Calculated properties

We ran r²SCAN+rVV10 on (cyclopentadienyl)tris(dimethylamido)hafnium adsorbed on dried a-SiO₂ with strained, exposed Si sites and 1.4 free OH/nm² (simulation cell cross-section 1.45 nm²) (remark: one patch of a glass that a learned potential made; the adsorbed molecule has a nearly broken bond; the slab has a lower form) and found that its adsorption-induced dipole moment per cell, positive if its positive end points away from the surface is 1.16 e Å, its ΔZPE for adsorption is 0.25 eV and its adsorption entropy from harmonic vibrational frequencies at 250 °C and 1 bar is -294 J/(mol K).